Calculated properties

DFT-PBEsol gives AgCa<sub>2</sub>Ba [P4/mmm] a bulk modulus B of 20 GPa. DFT-PBEsol predicts that Sr2ZrTiO6 [C2/m] has a bulk modulus B of 170 GPa. DFT-PBEsol gives Al<sub>2</sub>AuTi<sub>3</sub> [P4/mmm] a bulk modulus B of 132 GPa. DFT-PBEsol predicts that Zr4AlSiN2 [P-6m2] has a bulk modulus B of 162 GPa. SevenNet-l3i5 (machine-learned potential) predicts that ZrHfSi<sub>2</sub>As<sub>2</sub> [P4mm] has a bulk modulus B of 127 GPa. PET-OMat-S (machine-learned potential) predicts that SrPtGa2 [R-3m] has a bulk modulus B of 62 GPa. PET-OMat-S (machine-learned potential) predicts that Zn<sub>3</sub>NiMg<sub>2</sub> [R-3m] has a bulk modulus B of 79 GPa. DFT-PBEsol predicts that RbKSeS [P3m1] has a bulk modulus B of 17 GPa. DFT-PBEsol predicts that TlIr<sub>5</sub> [Cmmm] has a bulk modulus B of 289 GPa. PET-MAD-S 1.6 (machine-learned potential) predicts that MoTa<sub>3</sub>C<sub>4</sub> [Pmmm] has a bulk modulus B of 269 GPa. DFT-PBEsol predicts that BN (boron nitride) [F-43m] has a bulk modulus B of 387 GPa. In experiments on it, the bulk modulus is 387 GPa (cubic). DFT-PBEsol gives Nb6Pt3CuNi2 [C2/m] a bulk modulus B of 227 GPa. PET-MAD-S 1.6 (machine-learned potential) gives TaAgCs<sub>2</sub>Se<sub>4</sub> [Fddd] a bulk modulus B of 16 GPa. BEEF-vdW gives Zn<sub>3</sub>HgS<sub>2</sub>Se<sub>2</sub> [Pmm2] a bulk modulus B of 55 GPa. DFT-PBEsol gives Zn<sub>2</sub>CdMg<sub>5</sub>O<sub>8</sub> [P4/mmm] a bulk modulus B of 160 GPa. DFT-HSE06 gives WRu2Cu [Pmmm] a bulk modulus B of 282 GPa. DFT-PBEsol gives BiAlZnTe [R3m] a bulk modulus B of 45 GPa. rVV10 predicts that ordered Au<sub>2</sub>Te<sub>0.5</sub>Se<sub>0.5</sub> [P4mm] has a bulk modulus B of 31 GPa. PET-MAD-S 1.6+D3(BJ) (machine-learned potential) gives Ga<sub>3</sub>AlP<sub>2</sub>AsSb [Pmm2] a bulk modulus B of 69 GPa. DFT (LDA) predicts that HfLu<sub>2</sub>MgO<sub>6</sub> [R-3] has a bulk modulus B of 126 GPa. PET-MAD-S 1.6 (machine-learned potential) predicts that Zn<sub>3</sub>Cu<sub>2</sub> [R-3m] has a bulk modulus B of 110 GPa. rVV10 gives Hf2TiS2Se4 [P3m1] a bulk modulus B of 37 GPa. PET-OMat-S (machine-learned potential) gives Ni4MnCu3 [Fmm2] a bulk modulus B of 135 GPa. DFT-PBEsol predicts that BiSrLi [P6<sub>3</sub>/mmc] has a bulk modulus B of 32 GPa. PET-OMat-S (machine-learned potential) predicts that Y<sub>2</sub>InScN<sub>4</sub> [C2/m] has a bulk modulus B of 166 GPa. DFT-PBEsol gives Hg<sub>3</sub>CdTe<sub>2</sub>Se<sub>2</sub> [C2] a bulk modulus B of 46 GPa. SevenNet-0 (machine-learned potential) predicts that TaLuP<sub>2</sub> [P6<sub>3</sub>/mmc] has a bulk modulus B of 121 GPa. vdW-DF3-opt2 predicts that VNa<sub>2</sub>KO<sub>4</sub> [I-42m] has a bulk modulus B of 45 GPa. PET-OMat-S (machine-learned potential) predicts that In<sub>4</sub>Cu<sub>2</sub>SbPSe<sub>4</sub> [C222] has a bulk modulus B of 50 GPa. MACE-MPA-0 (machine-learned potential) gives Ga<sub>3</sub>In<sub>2</sub>As<sub>3</sub>Sb<sub>2</sub> [R3m] a bulk modulus B of 47 GPa. PET-OMAD-S (machine-learned potential) gives BiCu<sub>3</sub>S<sub>4</sub> [P-43m] a bulk modulus B of 75 GPa. EAM (force field) gives CuAuPt<sub>2</sub> [P4mm] a bulk modulus B of 198 GPa.